## (100) surface of TiN, initially bare, where 8.4 N per nm² are each replaced by 3 F, recoil ejection of F from the surface, outermost F atom with 1 F-Ti bond to the surface, 7.522 eV recoil along the outward surface normal, 0.71 nm² cell, 0 K, single trajectory
r2SCAN molecular dynamics results
remark: the fragment may still share charge with the slab where its flight was stopped
force on fluorine directed back towards the surface at 6.35 fs: 3.33 eV/Å
force on fluorine directed back towards the surface at 13.54 fs: 2.79 eV/Å
force on fluorine directed back towards the surface at 20.4 fs: 2.05 eV/Å
force on fluorine directed back towards the surface at 29.74 fs: 1.28 eV/Å
force on fluorine directed back towards the surface at 40.13 fs: 0.57 eV/Å
force on fluorine directed back towards the surface at 51.31 fs: 0.43 eV/Å